First-principles data

ordered RbBr0.5Cl0.5 (space group P4/mmm) was studied in r²SCAN (remark: doubtful: it includes the strain energy of another functional's geometry), where its energy relative to the composition-weighted average of RbCl and RbBr in their Fm-3m forms equals 9.527 meV atom⁻¹.